Within DD-PBE0 on HSE06 geometries, P_C–N_C in 4H-silicon carbide (4H polytype, charge +1, spin 1/2, on the hexagonal site of C and the hexagonal site of C, about C1 symmetry, nucleus: Si with 2 C at 1.85 Å, 1 N at 1.88 Å and 1 P at 2.20 Å, with the most spin) (remark: sensitive to the k-mesh) is found to have a net spin within the atom's Voronoi cell of 0.219 electrons.

C_O–C_O in monoclinic hafnium oxide (charge +1, spin 1/2, on the O site with 3 Hf at a mean 2.08 Å and the O site with 3 Hf at a mean 2.08 Å, about C1 symmetry, nucleus: Hf with 6 O at 2.05 to 2.21 Å and 1 C at 2.36 Å, 2.36 Å from the atom with the most spin) was studied in HSE06, where its net spin within the atom's Voronoi cell equals 0.041 electrons, its p contribution to the site's PAW-sphere spin magnetisation equals 0.001 electrons and its integrated d spin density inside the atomic PAW sphere equals 0.035 electrons.

Within HSE06, the Ti_i defect in silicon (Si) (charge +1, spin 3/2, about Td symmetry, nucleus: Si with 4 Si at 2.35 to 2.36 Å, 4.53 Å from the atom with the most spin, mean of 12 alike) is found to have a net spin within the atom's Voronoi cell of 0.007 electrons, a site-projected net spin of s character (PAW sphere) of 0.001 electrons, a p contribution to the site's PAW-sphere spin magnetisation of -0.002 electrons and an integrated d spin density inside the atomic PAW sphere of 0.002 electrons.

The Se_O defect in quartz (silica) [P3_221, #154] (charge -1, spin 1/2, about C1 symmetry, nucleus: Si with 3 O at 1.67 to 1.69 Å and 1 Se at 2.43 Å, with the most spin) was studied in r2SCAN on HSE06 geometries (remark: this charge is never the stable one), where its net spin within the atom's Voronoi cell equals 0.469 electrons.